{"compound": "Ag3Ga2AlSe6", "space_group": "#82", "method": "DFT-r2SCAN", "heat of formation [eV atom⁻¹]": -0.6}
{"compound": "β-vanadia", "system": "point defect Sc_V (4-fold site), 1/8 substitution", "method": "DD-r2SCANH", "calculated energy of the lowest unoccupied state relative to the highest occupied state [eV]": 1.589, "total spin moment per cell [μB]": 2, "largest on-site spin moment [μB]": 0.631}
{"compound": "Na4FeO3", "space_group": "#9", "system": "point defect v_Na× (site 1 of 4), relative to the pure elements, supercell of 32 atoms", "method": "DFT-PBEsol", "E_f [eV]": 1.2}
{"compound": "Cs2NaTiBr6(110) surface", "space_group": "#225", "system": "15.4 Å thin film", "method": "DFT-PBEsol", "DOS within ~0.2 eV of EF [states/eV per atom]": 0.655, "spin polarisation of the electronic states near the Fermi level [%]": 100, "largest on-site spin moment [μB]": 0.983}
{"compound": "In3NPSb", "space_group": "Cm", "method": "DFT-HSE06", "DOS within ~0.4 eV of EF [states/eV per atom]": 0.097}
{"compound": "dititanium nitride(10-11) surface", "space_group": "#162", "system": "12.9 Å thin film", "method": "DFT-HSE06", "remark": "doubtful: it includes the strain energy of another functional's geometry", "γ_surf [J m⁻²]": 2.4}
{"compound": "TaSe2H", "space_group": "#160", "system": "2D form, 3-layer slab", "method": "DFT (LDA)", "calculated minimum vertical band gap [eV]": 1.897}
{"compound": "CaYPTe", "space_group": "#160", "method": "DFT-r2SCAN", "calculated E_gap [eV]": 0.8}
{"compound": "Ga6AlAs5Sb2", "space_group": "#1", "system": "point defect Si_Sb (next to 3 Al and 1 Ga), 1/6 substitution", "method": "DFT-r2SCAN", "calculated energy of the lowest unoccupied state relative to the highest occupied state [eV]": 0.000}
{"compound": "LiBaP(11-20) surface", "space_group": "#187", "system": "17.5 Å thin film", "method": "WC", "E_vac − E_VBM [eV]": 2.2}
{"compound": "Zr2FePtSb2", "space_group": "#122", "system": "point defect Ru_Fe, 1/4 substitution", "method": "DFT-PBEsol", "ΔE_sub [eV]": -0.3}
{"compound": "Cs2PoI6(111) surface", "space_group": "#225", "system": "20.3 Å thin film", "method": "DFT-r2SCAN", "γ_surf [J m⁻²]": 0.1}